YF3(010) with one added YF3 unit, reaction Y(hfac)3* → Y(hfac)3(g) at the added Y atom (originally bonded to 6 F), 1.66 nm² cell / ωB97M-V//r2SCAN+rVV10 (remark: not checked against measurements) / etch product desorption energy 2.78 eV
the reaction Ni(CH3C(O)CHC(CH2)O)* → Ni* + CH3C(O)CHC(CH2)O* on Al-terminated Ni2Al3(10-11) / optB88-vdW//rev-vdW-DF2 (remark: the same calculation in rev-vdW-DF2 missed its lab check; the saddle is mainly another motion than the bond's breaking) / activation barrier relative to the adsorbed reactant 0.85 eV
AlInS3 quintuple layer of α-In2Se3 type (S-In-S-Al-S from the top), polar starting point (bottom metal in tetrahedra, top metal in octahedra), relaxed / r2SCAN+rVV10 (remark: another form is lower than the polar one) / lattice constant 3.739 Å
Re_6 on β-Si3N4(10-10) (4.5 NH2 nm⁻² and 4.5 NH nm⁻²), best structure from the search, no reaction with the substrate / r2SCAN+rVV10 (remark: this method missed its lab check; may include a change of the surface itself; rests on an intact structure that is metastable against reacting with the surface) / E_(N−1) + E_1 − E_N (adsorbed clusters and isolated adatom) 6.79 eV / energy required to break up into separate 4- and 2-atom clusters on the surface 7.45 eV / energy required to break up into separate 3- and 3-atom clusters on the surface 8.75 eV
GaAs, nitrogen substitutional on arsenic complexed with a silicon substitutional on gallium, charge 0, spin 1/2, about Cs symmetry, nucleus: Ga with 1 N at 2.16 Å and 3 As at 2.50 to 2.51 Å, 3.34 Å from the atom with the most spin, mean of 2 alike / HSE06 hybrid DFT (remark: this charge is never the stable one; probably depends on the cell's size; the isotropic part lacks core polarization) / gallium-69 contact hyperfine constant 582 MHz / dipolar hyperfine coupling T(⁶⁹Ga) (A∥ = A_iso + 2T) 7.24 MHz
Ga2O3 with an amorphous structure, Ga atom (bonded to 4 O; 3.24 Å from the defect) at an O vacancy holding one H (charge -1; as H on metal; the missing O was bonded to 3 Ga; nearest metals Ga at 1.9 Å, Ga at 1.9 Å, Ga at 2.0 Å, Ga at 2.6 Å and Ga at 3.2 Å) / HSE06 on r2SCAN geometries (remark: such values missed their lab check; a learned potential made the glass; metals trap two of the electrons) / C_Q(⁷¹Ga) 7.2 MHz
gaseous Se(iPr)Cl, name: chloro(isopropyl)selenium / binary-encounter-Bethe (BEB) theory on G0W0 levels//ωB97X-D3(BJ) (remark: not checked against measurements) / Maxwell-averaged electron ionisation rate coefficient ⟨σv⟩ at T_e = 2 eV 5.6e-16 m³/s / Maxwell-averaged electron ionisation rate coefficient ⟨σv⟩ at T_e = 3 eV 4.1e-15 m³/s / Maxwell-averaged electron ionisation rate coefficient ⟨σv⟩ at T_e = 5 eV 2.5e-14 m³/s / Maxwell-averaged electron ionisation rate coefficient ⟨σv⟩ at T_e = 10 eV 1.2e-13 m³/s
amorphous In-Ga-Zn oxide (In:Ga:Zn = 2:3:1), O atom (bonded to 3 Ga at 1.85 to 1.91 Å), defect-free, quenched sample 5 / r2SCAN meta-GGA (remark: such values missed their lab check; a learned potential made the glass) / ¹⁷O C_Q 4.86 MHz / EFG tensor asymmetry 0.54
diamond (Fd-3m) with As_C defects at a concentration of 5.5×10²¹ cm⁻³ (site fraction 3.12%), periodic neutral impurities, r2SCAN lattice of the undoped host, spin-orbit coupling neglected / LAK on r2SCAN geometries (remark: not checked against measurements) / E_V(doped) − E_V(undoped) with the host cores aligned 0.012 eV / VBM spectral weight 95 % / As character at the top of the valence band 5.0 % / CBM energy of the doped crystal relative to the pristine CBM, after alignment at the host cores -0.371 eV / fraction of spectral weight preserved at the conduction band edge 96 % / CBM weight on As 14 %
RuSi (Pm-3m), titanium diffusing by the vacancy mechanism, Ru-site substitutional–vacancy pair, vacancy also on the Ru site / RPBE on r2SCAN geometries (remark: not checked against measurements) / solute–vacancy binding energy (positive = attractive) 0.14 eV
Al_3 cluster on a 1T-HfS2 monolayer, lowest-energy 2D structure, lying flat / r2SCAN+rVV10 (remark: the flat form isn't level) / shortest Al-Al distance in the cluster 2.68 Å / closest contact with a surface S atom 2.40 Å / Bader charge transfer from the cluster to the support (positive when the cluster loses electrons) 2.73 e / total Hirshfeld spin moment of the cluster 0.0 μ_B / cluster adhesion energy referenced to the unrelaxed gas-phase cluster in its supported shape (positive means bound) 3.41 eV
homogeneous gas reaction in which SiHCl3 and Ga(CH3)3 swap ligands to yield SiHCl2CH3 and Ga(CH3)2Cl / transition-state theory with Eckart tunneling on ωB97M-V//ωB97X-D3(BJ) (remark: not checked against measurements) / base-10 logarithm of the limiting high-pressure rate constant k_∞ in cm³ molecule⁻¹ s⁻¹ at 100 °C -28.8 / base-10 logarithm of the limiting high-pressure rate constant k_∞ in cm³ molecule⁻¹ s⁻¹ at 200 °C -25.9 / base-10 logarithm of the limiting high-pressure rate constant k_∞ in cm³ molecule⁻¹ s⁻¹ at 300 °C -24.0 / base-10 logarithm of the limiting high-pressure rate constant k_∞ in cm³ molecule⁻¹ s⁻¹ at 400 °C -22.6
amorphous In2O3, In atom (bonded to 6 O at 2.15 to 2.30 Å), defect-free, quenched sample 5 / HSE06 on r2SCAN geometries (remark: such values missed their lab check, which had only other elements; a learned potential made the glass) / QCC C_Q for In-115 -94 MHz
tetragonal rutile SnO2, silver substitutional on tin, charge 0, spin 1/2, about C2h symmetry, nucleus: O with 2 Sn at 2.02 Å and 1 Ag at 2.17 Å, 2.17 Å from the atom with the most spin, mean of 2 alike / PBEsol on HSE06 geometries / isotropic ¹⁷O HFCC -58.9 MHz / anisotropic ¹⁷O hyperfine coupling constant b (A∥ = a + 2b) -34.1 MHz / ¹⁷O NQCC 7.65 MHz / Voronoi spin population of the atom 0.220 electrons
the reaction RhCl3* → RhCl2* + Cl* on Si-terminated MnP-type RhSi(011) (axes b < a < c) precovered with 12.6 Si per nm², 1.58 nm² cell / harmonic transition-state theory on rev-vdW-DF2 (remark: this method missed its lab check on clean surfaces' barriers; the surface itself rearranges; the layer rearranges into a higher form than its reference, and a lower one may exist; the search may have missed a lower arrangement of the layer; only an estimate, as no saddle converged; may be too fast, as any rise to the separated fragments isn't counted) / log10 of the fraction of gas-phase collisions with the surface that lead to reaction at 300 °C 0.0
wz-GaN:Be,Ti with 4.17% Be and 4.17% Ti as percentages of all cation sites, zero stress, single Ga44Be2Ti2N48 SQS, homogeneous polarization switching via the nonpolar h-BN-like phase / r2SCAN+rVV10 (remark: this method missed its lab check; real films switch at far lower fields) / intrinsic E_c from the steepest slope of the path (forward) 35.7 MV/cm / backward-switching intrinsic E_c, from the steepest gradient of the energy–polarization path 35.1 MV/cm
reaction Co(Me-amd)2* → Co(CH3NC(CH2)NCH3)(Me-amd)* + H* on Si-terminated CoSi2(111) precovered with 8.1 Cl per nm², 1.49 nm² cell, Me-amd: N,N'-dimethylacetamidinate / harmonic transition-state theory on optB88-vdW//rev-vdW-DF2 (remark: the same calculation in rev-vdW-DF2 missed its lab check on clean surfaces' barriers; the surface itself rearranges; includes a transfer of charge that depends on the cell, and is probably overstated; may be too fast, as any rise to the separated fragments isn't counted) / log10(k_1/s⁻¹), forward step, T = 200 °C -13.6 / log10(k_1/s⁻¹), forward step, T = 300 °C -9.3 / log10(k_1/s⁻¹), forward step, T = 400 °C -6.2
gas-phase dissociative ionization e⁻ + Ni(allyl)(hfac) → Ni(allyl) + hfac⁺ (rearranged) + 2 e⁻, hfac: hexafluoroacetylacetonato / r2SCAN-D4//ωB97X-D3(BJ) (remark: not checked against measurements) / thermochemical reaction threshold ΔE(0 K) 15.38 eV
reaction N2H4* + Br* → NH2NH* + HBr* on Mo(321) precovered with 6.3 Br per nm², slab cell with a surface area of 1.11 nm² / optB88-vdW//rev-vdW-DF2 (remark: the same calculation in rev-vdW-DF2 missed its lab check on clean surfaces' barriers; the layer rearranges into a higher form than its reference, and a lower one may exist; it binds differently on the clean surface) / change in transition-state energy from the clean surface, with both energies relative to the gas 1.15 eV
breaking of the Si-O bond in a cluster model of SiO2, Si(OH)3-OSi(OH)F2, on reaction with HF2⁻ in the aqueous phase, 3 extra explicit H2O, [etchant] = 1 M, associative pathway / r2SCAN-D4/SMD//B3LYP-D4 (remark: this method missed its lab check; the change with temperature is unreliable) / lg(k/s⁻¹) per bond from Eyring theory at 80 °C and c(etchant) = 1 mol/L 6.7
reaction Me-amd* → CH3NC(CH3)NCH2* + H* on Ru(10-15) precovered with 17.7 Si per nm², 1.35 nm² cell, Me-amd: N,N'-dimethylacetamidinate / harmonic transition-state theory on optB88-vdW//rev-vdW-DF2 (remark: the same calculation in rev-vdW-DF2 missed its lab check on clean surfaces' barriers; an adsorbed state may be short-lived; the surface itself rearranges; the layer rearranges into a lower form than its reference; the layer is metastable; a lower path, on which other bonds change too, may exist) / log10(k_rev/s⁻¹) at 300 °C, per site at unit coverages -5.5
HfZrO4 (Pc), lanthanum substitutional on hafnium complexed with an oxygen monovacancy, polar orthorhombic phase, Hf and Zr in alternate (001) planes, charge +2, spin 1/2, on the O site with 2 Hf and 1 Zr at a mean 2.11 Å, about C1 symmetry, nucleus: Hf with 7 O at 2.01 to 2.24 Å, 2.2 Å from the atom with the most spin / DD-PBE0 on HSE06 geometries (remark: the defect's images may have set the spin's place) / Voronoi spin population of the atom -0.016 electrons
ScAl7N8 (Cm), platinum substitutional on scandium, alloy with an ordered atomic arrangement / r2SCAN meta-GGA / shortest Pt–N separation, defect charge -1 2.06 Å / platinum displacement from the lattice site in the -1 charge state 0.43 Å / shortest Pt–N separation, defect charge -2 2.06 Å / platinum displacement from the lattice site in the -2 charge state 0.56 Å / shortest Pt–N separation, defect charge -3 2.08 Å / platinum displacement from the lattice site in the -3 charge state 0.65 Å
clean (110) surface of copper, surface Cu atom (bonded to 7 Cu, and to N of the adsorbate; 0.1 Å above the adsorbate-free surface's top heavy atom; one of 2 alike) beside the adsorbed product of the step SiMe3(NMe2) → SiMe3* + NMe2*, coverage = 0.93/nm2 / r2SCAN on r2SCAN+rVV10 geometries (remark: the product may have lower forms) / initial-state Bader charge of Cu (no core hole) 0.23 e / QTAIM charge of Cu in the presence of the core hole, including the hole's charge 0.70 e